At the PBEsol (partly with r²SCAN force constants) + T-matrix and Boltzmann transport level, As on Al's site in wurtzite AlN (P63mc) (charge -2, As relaxed off the site, no free-carrier scattering, 1e20 defects/cm³, averaged over directions) (remark: the same calculation in r2SCAN missed its lab check on dopants that give free carriers; from a small supercell, whose images affect the defect strongly) shows a lattice thermal conductivity at room temperature with defect scattering from the mass difference only of 168 W/m·K.

According to r²SCAN + T-matrix and Boltzmann transport, a Gd$_{Si}$ center in 3C-SiC (1×10²⁰ cm⁻³ of defects in the -1 charge state, neglecting phonon-carrier scattering) (remark: this method missed its lab check on dopants that give free carriers; the defect's scattering is probably a little low) has a phonon thermal conductivity at room temperature with mean free paths limited to 20 nm by boundary scattering of 30.2 W/m·K, a phonon thermal conductivity at room temperature with mean free paths limited to 100 nm by boundary scattering of 65.0 W/m·K and a phonon thermal conductivity at room temperature with mean free paths limited to 1000 nm by boundary scattering of 97.4 W/m·K.